Simulation summary

At the GGA-PBEsol level, polar orthorhombic (Pca2_1) Hf0.5Zr0.5O2, La on 6.25% of cation sites, Ti on 3.12% of cation sites, compensating O vacancies on 1.56% of O sites (unstressed, a single quasi-random Zr15Hf14La2TiO63 supercell, uniform P reversal in which polar and spacer layers trade places) (remark: the same calculation in r2SCAN+rVV10 missed its lab check; real films switch at far lower fields) shows an intrinsic coercive field from the path's steepest slope (forward) of 9.2 MV/cm and an intrinsic coercive field from the path's steepest slope (backward) of 9.4 MV/cm.
At the LDA level, wurtzite Al0.67Sc0.33N alloyed with Mg at 2.08% of the metal sites and O at 2.08% of the non-metal sites (fully relaxed, one Al31Sc16MgN47O SQS, uniform switching through the layered hexagonal (P6_3/mmc) structure) (remark: the same calculation in r2SCAN+rVV10 missed its lab check; real films switch at far lower fields) shows an intrinsic coercive field from the path's steepest slope (forward) of 7.7 MV/cm and an intrinsic coercive field from the path's steepest slope (backward) of 7.5 MV/cm.
At the GGA-PBEsol level, polar orthorhombic (Pca2_1) HfO2, Y on 3.12% of cation sites, Gd on 3.12% of cation sites, compensating O vacancies on 1.56% of O sites (unstressed, a single quasi-random Hf30YGdO63 supercell, uniform P reversal in which polar and spacer layers trade places) (remark: the same calculation in r2SCAN+rVV10 missed its lab check; another path to the same state is lower; real films switch at far lower fields) shows an intrinsic coercive field from the path's steepest slope (forward) of 16.2 MV/cm and an intrinsic coercive field from the path's steepest slope (backward) of 13.8 MV/cm.
At the LDA level, wurtzite-type AlN with boron substituted on 12.5% of the cation sites (fully relaxed, one Al42B6N48 SQS, uniform switching through the layered hexagonal (P6_3/mmc) structure) (remark: the same calculation in r2SCAN+rVV10 missed its lab check; real films switch at far lower fields) shows an intrinsic coercive field from the path's steepest slope (forward) of 31.6 MV/cm and an intrinsic coercive field from the path's steepest slope (backward) of 31.6 MV/cm.
According to LDA, Ce-substituted Pca2₁ Hf0.5Zr0.5O2, 6.25% of cation sites (biaxially strained (+2%) (001) film, single Hf15Zr15Ce2O64 SQS, coherent polarization reversal, O-crossing path through Pbcm (cation planes traversed)) (remark: the same calculation in r2SCAN+rVV10 missed its lab check; real films switch at far lower fields) has an intrinsic coercive field from the path's steepest slope (forward) of 14.6 MV/cm and an intrinsic coercive field from the path's steepest slope (backward) of 14.7 MV/cm.
According to r²SCAN+rVV10, Pca2₁ ZrO2 with 6.25% Cd on cation sites, compensated by vacancies on 3.12% of O sites (zero stress, single Zr30Cd2O62 SQS, homogeneous polarization switching via the tetragonal phase) (remark: this method missed its lab check; real films switch at far lower fields) has an intrinsic coercive field from the path's steepest slope (forward) of 7.9 MV/cm and an intrinsic coercive field from the path's steepest slope (backward) of 3.4 MV/cm.
At the GGA-PBEsol level, polar orthorhombic (Pca2_1) Hf0.5Zr0.5O2, La on 3.12% of cation sites, Y on 3.12% of cation sites, compensating O vacancies on 1.56% of O sites (unstressed, a single quasi-random Hf15Zr15LaYO63 supercell, uniform P reversal in which polar and spacer layers trade places) (remark: the same calculation in r2SCAN+rVV10 missed its lab check; another path to the same state is lower; real films switch at far lower fields) shows an intrinsic coercive field from the path's steepest slope (forward) of 15.9 MV/cm and an intrinsic coercive field from the path's steepest slope (backward) of 13.2 MV/cm.
According to LDA, zinc- and tantalum-codoped wurtzite AlN, with 33.3% and 16.7% of cation sites occupied, respectively (fully relaxed, one Al24Zn16Ta8N48 SQS, uniform switching through the layered hexagonal (P6_3/mmc) structure) (remark: the same calculation in r2SCAN+rVV10 missed its lab check; real films switch at far lower fields) has an intrinsic coercive field from the path's steepest slope (forward) of 11.0 MV/cm and an intrinsic coercive field from the path's steepest slope (backward) of 13.3 MV/cm.
According to LDA, Si-doped polar orthorhombic (Pca2_1) ZrO2 with Si on 3.12% of the cation sites and uncompensated vacancies on 1.56% of the O sites (zero stress, single Zr31SiO63 SQS, homogeneous polarization switching via Pbcm, O ions crossing the cation planes) (remark: the same calculation in r2SCAN+rVV10 missed its lab check; real films switch at far lower fields) has an intrinsic coercive field from the path's steepest slope (forward) of 14.8 MV/cm and an intrinsic coercive field from the path's steepest slope (backward) of 15.6 MV/cm.
According to LDA, polar orthorhombic (Pca21) Hf0.5Zr0.5O2 with Ca on 6.25% of the cation sites and compensating vacancies on 3.12% of the O sites (stress-free, one quasi-random Hf15Zr15Ca2O62 cell, uniform polarization reversal with the polar and spacer layers swapping roles) (remark: the same calculation in r2SCAN+rVV10 missed its lab check; real films switch at far lower fields) has an intrinsic coercive field from the path's steepest slope (forward) of 9.5 MV/cm and an intrinsic coercive field from the path's steepest slope (backward) of 2.6 MV/cm.
According to GGA-PBEsol, Si-substituted Pca2₁ HfO2, 6.25% of cation sites ((111) epitaxial film, biaxial strain of 0%, alloy modelled by one Hf30Si2O64 SQS, spatially uniform switching where the spacer layers turn polar and the polar layers turn into spacers) (remark: the same calculation in r2SCAN+rVV10 missed its lab check; another path to the same state is lower; real films switch at far lower fields) has an intrinsic coercive field from the path's steepest slope (forward) of 9.0 MV/cm and an intrinsic coercive field from the path's steepest slope (backward) of 9.3 MV/cm.
According to r²SCAN, wurtzite-type ZnO with beryllium substituted on 4.17% of the cation sites (fully relaxed, one Zn46Be2O48 SQS, uniform switching through the layered hexagonal (P6_3/mmc) structure) (remark: the same calculation in r2SCAN+rVV10 missed its lab check; real films switch at far lower fields) has an intrinsic coercive field from the path's steepest slope (forward) of 21.5 MV/cm and an intrinsic coercive field from the path's steepest slope (backward) of 21.5 MV/cm.